Computed values

the aqueous cleavage of the Ge-O bond of Ge(OH)3-OGe(OH)3 (a cluster model of GeO2) by oxalic acid, 3 further explicit waters, etchant at 1 mol/L, associative path
functional: ωB97M-V/SMD//B3LYP-D4
remark: this method missed its lab check; the vibrations don't confirm a saddle
electronic energy of the sixth transition state relative to the separated reactants (Ge-O breaks): -52.6 kJ/mol